First-principles data

We ran CCSD(T)//ωB97X-D3(BJ) on Cr(CO)3 → Cr(CO)2 + CO (gas phase) (remark: not checked against measurements; a ground state's spin is unsure) and found that its ΔE_diss(0 K) is 1.36 eV.
When the gas-phase dissociation Te(SiMe3)Cl → Te(SiMe3) + Cl is calculated with CCSD(T)//ωB97X-D3(BJ) (remark: not checked against measurements), the ΔE_diss(0 K) is 2.56 eV.
We ran CCSD(T)//ωB97X-D3(BJ) on the SbF + H channel of gas-phase SbHF dissociation (remark: not checked against measurements) and found that its ΔE_diss(0 K) is 2.52 eV.
We ran r²SCAN-D4//ωB97X-D3(BJ) on the AlI2 + Br channel of gas-phase AlBrI2 dissociation (remark: not checked against measurements) and found that its ΔE_diss(0 K) is 4.05 eV.
When the gas-phase dissociation AsBr → As + Br is calculated with B2GP-PLYP-D3(BJ)//ωB97X-D3(BJ) (remark: not checked against measurements), the ΔE_diss(0 K) is 2.59 eV.
When the GeH2 + Br channel of gas-phase GeH2Br dissociation is calculated with CCSD(T)//ωB97X-D3(BJ) (remark: not checked against measurements), the ΔE_diss(0 K) is 2.39 eV.
When the gas-phase dissociation InMe(NH2) → InMe + NH2 is calculated with ωB97M-V//ωB97X-D3(BJ) (remark: not checked against measurements), the ΔE_diss(0 K) is 1.64 eV.
When the gas-phase dissociation AlMePh → AlPh + CH3 is calculated with PBE0-D3(BJ)//ωB97X-D3(BJ) (remark: not checked against measurements), the ΔE_diss(0 K) is 1.97 eV.
We ran ωB97M-V//ωB97X-D3(BJ) on the gas-phase dissociation SiMe3I → SiMe2I + CH3 (remark: not checked against measurements) and found that its ΔE_diss(0 K) is 3.96 eV.
When the AsBr3 + O channel of gas-phase AsOBr3 dissociation is calculated with r²SCAN-D4//ωB97X-D3(BJ) (remark: not checked against measurements), the ΔE_diss(0 K) is 3.13 eV.
We ran PBE0-D3(BJ)//ωB97X-D3(BJ) on the Zr(SiCl3)Cl2 + Cl channel of gas-phase Zr(SiCl3)Cl3 dissociation (remark: not checked against measurements) and found that its ΔE_diss(0 K) is 4.53 eV.
When the gas-phase dissociation BH2(NMe2) → BH2 + NMe2 is calculated with PBE0-D3(BJ)//ωB97X-D3(BJ) (remark: not checked against measurements), the ΔE_diss(0 K) is 5.51 eV.
We ran PBE0-D3(BJ)//ωB97X-D3(BJ) on the GeFCl2 + Cl channel of gas-phase GeFCl3 dissociation (remark: not checked against measurements) and found that its ΔE_diss(0 K) is 3.79 eV.
When the TaF3 + H channel of gas-phase TaHF3 dissociation is calculated with PBE0-D3(BJ)//ωB97X-D3(BJ) (remark: not checked against measurements), the ΔE_diss(0 K) is 2.63 eV.
We ran ωB97M-V//ωB97X-D3(BJ) on the gas-phase dissociation SiHEt3 → SiEt3 + H (remark: not checked against measurements) and found that its ΔE_diss(0 K) is 4.05 eV.
We ran PBE0-D3(BJ)//ωB97X-D3(BJ) on the HfCl2 + O channel of gas-phase HfOCl2 dissociation (remark: not checked against measurements) and found that its ΔE_diss(0 K) is 7.16 eV.
We ran ωB97M-V//ωB97X-D3(BJ) on the OsOCl + O channel of gas-phase OsO2Cl dissociation (remark: not checked against measurements; includes a large, rough spin-orbit shift) and found that its ΔE_diss(0 K) is 5.74 eV.
When the SiH3SiHCl + H channel of gas-phase Si2H5Cl dissociation (parent molecule: chlorodisilane) is calculated with CCSD(T)//ωB97X-D3(BJ) (remark: not checked against measurements), the ΔE_diss(0 K) is 3.77 eV.
We ran B2GP-PLYP-D3(BJ)//ωB97X-D3(BJ) on the gas-phase dissociation SiMe2(NMe2)2 → SiMe(NMe2)2 + CH3 (remark: not checked against measurements) and found that its ΔE_diss(0 K) is 3.83 eV.
We ran CCSD(T)//ωB97X-D3(BJ) on the gas-phase dissociation nOctSH → CH3CH2CH2CH2CH2CH2CH2CH2 + SH (parent molecule: 1-octanethiol) (remark: not checked against measurements) and found that its ΔE_diss(0 K) is 3.14 eV.
When the gas-phase dissociation InF3(thf) → InF2(thf) + F (thf: tetrahydrofuran) is calculated with r²SCAN-D4//ωB97X-D3(BJ) (remark: not checked against measurements), the ΔE_diss(0 K) is 4.65 eV.
When In(OAc)2 → In(OAc) + OAc (gas phase) is calculated with PBE0-D3(BJ)//ωB97X-D3(BJ) (remark: not checked against measurements), the ΔE_diss(0 K) is 1.99 eV.
When the gas-phase dissociation Ru(acac)(cod) → Ru(acac) + cod (acac: acetylacetonato, cod: 1,5-cyclooctadiene) is calculated with PBE0-D3(BJ)//ωB97X-D3(BJ) (remark: not checked against measurements; a ground state's spin is unsure), the ΔE_diss(0 K) is 3.95 eV.
We ran B2GP-PLYP-D3(BJ)//ωB97X-D3(BJ) on the gas-phase dissociation (SiMeCl2)2 → CH3SiClSiCl2CH3 + Cl (parent molecule: 1,1,2,2-tetrachloro-1,2-dimethyldisilane) (remark: not checked against measurements) and found that its ΔE_diss(0 K) is 4.66 eV.